Computed values

Compound  Space group  Theory  Bulk modulus B0 [GPa]  experiment
BiIn  P4/mmm  GGA-PBEsol  49  -
YAlO3  Imma  GGA-PBEsol  200  YAlO3 (Pnma): bulk modulus = 192 GPa
PbGe3  P-4m2  PET-OMat-S (machine-learned potential)  46  -
L12 Ni3Pt  Pm-3m  EAM (force field)  211  -